{"formula": "O2 Sc1", "sg": "C2/m", "case": "uniaxial strain ε = -1.5% along [100]", "xc": "optB88-vdW", "computed smallest direct gap [eV]": 3.558}
{"formula": "Sr2BaPbTe4", "sg": "P2/m", "xc": "evGW@r2SCAN", "computed smallest direct gap [eV]": 3.144}
{"formula": "CuSn2GaO4", "sg": "C2/m", "case": "+2% uniaxial strain along [001]", "xc": "r2SCAN", "computed smallest direct gap [eV]": 1.479}
{"formula": "ordered AlP0.6As0.4", "sg": "Imm2", "xc": "SCAN", "computed smallest direct gap [eV]": 1.653}
{"formula": "Al1 Br1 Cu1 Ga1 S3", "sg": "Cm", "case": "+1.5% [001]/[010] shear strain", "xc": "HISS", "computed smallest direct gap [eV]": 3.071}
{"formula": "Ag2 O3", "sg": "Fdd2", "case": "biaxial ε∥ = -1%, (100) plane", "xc": "r2SCAN", "computed smallest direct gap [eV]": 0.913}
{"formula": "Mo1 N3 Y1", "sg": "Ama2", "xc": "HSEsol", "computed smallest direct gap [eV]": 2.280}
{"formula": "ordered In0.2Ga0.4Al0.4Sb", "sg": "Imm2", "xc": "r2SCAN", "computed smallest direct gap [eV]": 0.825}
{"formula": "In2Al2P3As", "sg": "R3m", "case": "+3% biaxial strain in the (0001) plane", "xc": "AK13", "computed smallest direct gap [eV]": 1.805}
{"formula": "Cd1 Na2 Se2", "sg": "P3m1", "case": "lattice parameters set to Na2CdS2 values", "xc": "HSE06", "computed smallest direct gap [eV]": 1.720}
{"formula": "Fe1 Si2", "sg": "P42/mnm", "case": "lattice parameters set to FeGe2 values", "experimental value": "unstrained Fe1 Si2 (β, Cmce): smallest direct gap 0.85 eV", "xc": "GW (G0W0 from HSE06)", "computed smallest direct gap [eV]": 1.543}
{"formula": "ordered In0.2Al0.8Sb0.2As0.8", "sg": "Imm2", "xc": "sX-LDA", "computed smallest direct gap [eV]": 1.248}
{"formula": "F6 Ge1 Mg1", "sg": "Fm-3m", "xc": "HSE06", "computed smallest direct gap [eV]": 8.352}
{"formula": "InGa3As4", "sg": "P-43m", "experimental value": "In0.25Ga0.75As (alloy, F-43m): band gap 1.18 eV (film, strained on GaAs, optical measurement)", "xc": "GW (G0W0 from HSE06)", "computed smallest direct gap [eV]": 1.167}
{"formula": "Hg2 Se3 Zn1", "sg": "P3m1", "case": "pressure: 8 GPa", "xc": "HSEsol", "computed smallest direct gap [eV]": 0.532}
{"formula": "MgCdTe2", "sg": "R3m", "case": "-3% uniaxial strain along [0001], other dimensions held", "xc": "r2SCAN0", "computed smallest direct gap [eV]": 3.113}